Compound, Case, Functional, Remark, Result
amorphous SiO2 with an OH coverage of 4.1 nm⁻², "etch step (*O)3Si(OH) + H2O(g) → (*O)2Si(OH)2 + *OH (H2O breaking the Si-O back bond), one Si at the site coordinated before the step to O at 1.60, 1.63, 1.64 and 1.64 Å, 1.45 nm² simulation cell", ωB97M-V//r²SCAN+rVV10, "not checked against measurements; one patch of a glass that a learned potential made; one site of one small amorphous model; the surface is metastable, as it has a lower form", "reactant adsorption energy before reaction (negative means binding) -0.58 eV; product energy with respect to the separated reactants -0.89 eV; E_rxn at the lowest-energy site found, separated reactants → product -1.18 eV"
otherwise H-covered Si(001)-2×1, "reaction Si3H8(g) → Si2H5* + SiH3* (dissociative adsorption) at the two atoms of one dimer (bare Si and bare Si), 2.36 nm² cell", HSE06-D3(BJ)//r²SCAN+rVV10 with a ωB97M-V cluster correction, not checked against measurements, reactant adsorption energy (negative if bound) -0.77 eV; E_rxn (product vs. separated reactants) -2.94 eV